DFT results

Mn-Fe-Ga compound MnFe14Ga (Cmmm), (111) facet | r²SCAN | surface energy σ 2.3 J/m2
Fe3InGe2 (iron indium germanide) (P6/mmm), (11-21) facet | r²SCAN | surface energy σ 1.4 J/m2
Cu2SiSe3 (0001) surface (P31) | r²SCAN+D4 (remark: may be polar) | surface energy σ 0.6 J/m2
Cu8Si (copper silicide) (I4/mmm), (100) facet | r²SCAN+rVV10 | surface energy σ 2.0 J/m2
chalcopyrite CdGeAs2 (I-42d), (116) surface | r²SCAN+rVV10 | surface energy σ 0.8 J/m2
ordered AgCd0.5Zn1.5GaSe4 (001) surface (P1) | r²SCAN | surface energy σ 0.3 J/m2
NbMo3 (Immm), (114) surface | r²SCAN | surface energy σ 3.1 J/m2
BiCd4O(BO3)3 (Cm), (130) surface | r²SCAN | surface energy σ 0.8 J/m2
Mn2CoB2 (manganese cobalt boride) (P4/mbm), (111) facet | r²SCAN | surface energy σ 3.0 J/m2
potassium metaarsenate (001) surface (P-1) | r²SCAN | surface energy σ 0.1 J/m2
Ho2CdTe4 (holmium cadmium telluride) (Fd-3m), (100) facet | r²SCAN | surface energy σ 0.4 J/m2
ordered In0.75Al0.25P (110) surface (P-43m) | r²SCAN | surface energy σ 0.8 J/m2
α-cadmium sulfate (011) surface | r²SCAN | surface energy σ 0.4 J/m2
Sr2Ga2TaSbO10 (P-1), (010) surface | r²SCAN | surface energy σ 1.2 J/m2
Hf6CN2 (P-31m), (3-1-21) surface | r²SCAN | surface energy σ 2.0 J/m2
orthorhombic palladium monogermanide (001) surface | GGA-PBEsol | surface energy σ 1.3 J/m2